| Crystal | System | Functional | Remark | Mean energy of the second-lowest minority-spin Re d level in the conduction band above the valence band edge [eV] | Bottom of the second-lowest minority-channel Re d state in the conduction band, referenced to the valence band top [eV] | Upper edge of the second-lowest minority-spin Re d level in the conduction band relative to the VBM [eV] | Filling of the second minority-spin Re d level counted up from the lowest, in the conduction band [%] | Re projection of the second-lowest Re d level in the minority-spin conduction band [%] |
|---|---|---|---|---|---|---|---|---|
| β-phase Ga$_{2}$O$_{3}$ (C2/m) at a doping level of 3.2×10²¹ cm⁻³ (Re substituting for 8.33% of the Ga atoms) | periodic neutral impurity centers, 6 O in the first coordination shell, pristine r2SCAN lattice vectors, non-SOC calculation | DFT (r2SCAN) | not checked against measurements; dopant states pin the Fermi level, so the carrier count is an estimate | 4.94 | 4.57 | 5.24 | 0.0 | 76 |